Computed values

- ordered SiTe0.875S0.125 (P-1): DFT-HSE06 calculated electronic band gap 0.47 eV
- (131) HfPd5 surface (Cmmm): DFT-r2SCAN r2SCAN energy change on adsorption of H2O without dissociation -1.00 eV